Formula, Symmetry, System, Theory, Remark, E_f [eV]
Ca-Pt-Zn-Ga compound Ca2Pt4Zn3Ga, "P-4m2, no. 115", "neutral zinc vacancy (4-fold site), 30-atom cell, from the pure elements", AM05, doubtful: it includes the strain energy of another functional's geometry, 1.71
YPdZnGe2 (yttrium palladium zinc germanide), "I-4m2, no. 119", "neutral antisite germanium on the palladium sublattice, 25-atom cell, from the pure elements", r2SCAN, -, 3.19
Nb-Ru-Cu compound Nb3Ru4Cu, "I4/mmm, no. 139", "neutral antisite copper on the niobium sublattice (14-fold site), 32-atom cell, from the pure elements", PBEsol, -, 1.12
In6P5As, "Pm, no. 6", "neutral phosphorus vacancy (site 5 of 5), 24-atom cell, from the pure elements", LDA, doubtful: it includes the strain energy of another functional's geometry, 2.57